Calculations on CGe6Si5 (Pm, No. 6) (at 3 GPa) with rev-vdW-DF2 yield an average DOS within approximately ±0.4 eV of the Fermi level of 0.075 states/eV per atom.

With MACE-MPA-0 (machine-learned potential), we obtain for Pb2SeTe4Zn3 (I4mm, No. 107) (remark: without LO-TO splitting) a maximum zone-center phonon frequency (no LO-TO splitting) of 211 cm-1.